Calculated properties

1. K4Zn5Mo6O25 (R3): r²SCAN volume 18 A^3/atom
2. LaRuSnH (Pnma): r²SCAN calculated density 8.13 g/cm³, energy above the lowest-energy combination of other phases 71 meV per atom, cohesive energy per atom 4.51 eV per atom, DOS at the Fermi level 0.56 per eV per atom
3. CsPtCu5P2 (P4/mmm): GGA-PBEsol shear modulus μ 26 GPa, tensile modulus 66 GPa
4. NbMo3O11 (P21/m): r2SCAN+rVV10 (remark: the magnetic order is undecided) maximum atomic magnetic moment μ_max 0.28 μ_B, saturation magnetization 0.04 T, magnitude of the spin polarisation of the Fermi-level density of states 73 %, energy of the lowest non-ferromagnetic order relative to the ferromagnetic state -4 meV per magnetic atom
5. ZrMoC2(10-10) surface (P63/mmc): r²SCAN work function φ 3.6 eV
6. cubic perovskite CsCaF3 (Pm-3m): TDDFT on the F centre (PBE0, in an embedded cluster) mean F-center absorption energy (TDDFT) 3.49 eV, TDDFT transition energy of the lowest F-center sub-band 3.16 eV, TD-DFT splitting of the F-centre absorption band 1.01 eV
7. KLi11Au6Sn6 (P-3m1): r2SCAN+rVV10 calculated density 7.41 g/cm³, energy above the lowest-energy combination of other phases 58 meV per atom, cohesive energy per atom 3.07 eV per atom, DOS at the Fermi level 0.33 per eV per atom
8. Ba5Ru9O28 (P1): r²SCAN maximum atomic magnetic moment μ_max 1.38 μ_B, saturation magnetization 0.04 T
9. Pb31TeSe32 (Cm): HSEsol ΔEf -0.6 eV per atom
10. KNiVS4 (P42/mnm): r2SCAN+rVV10 calculated lowest direct bandgap 1.20 eV
11. ZrGeSi (Cmcm): GGA-PBEsol calculated density 6.23 g/cm³, energy above the lowest-energy combination of other phases -2 meV per atom, DOS at the Fermi level 0.22 per eV per atom
12. Sr2Th3CSb3 (P63/mcm): r²SCAN calculated density 8.15 g/cm³, energy above the lowest-energy combination of other phases 65 meV per atom, cohesive energy per atom 5.01 eV per atom, DOS at the Fermi level 0.78 per eV per atom